Simulation summary

Formula; Symmetry; Case; Functional; Result
Pt6GeSi2; P-6; +2% uniaxial strain along [0001], other dimensions held; PET-OMat-S (machine-learned potential); "energy relative to the unstrained cell 3.994 meV/atom; uniaxial stress, positive in tension 4.030 GPa"
GeIrMn; No. 62; -; DFT-PBE; volume 15 Å³/atom